DFT results

Formula & Symmetry & Functional & Bulk modulus B [GPa] \\
\hline
Cu2GaAlO4 & P-6m2 & PET-OMAD-S+D3(BJ) (machine-learned potential) & 179 \\
YAgSSe & P21 & GGA-PBEsol & 64 \\
SrMgZn4 & P6/mmm & GGA-PBEsol & 53 \\
Cs2CaGeCl6 & Fm-3m & GGA-PBEsol & 29 \\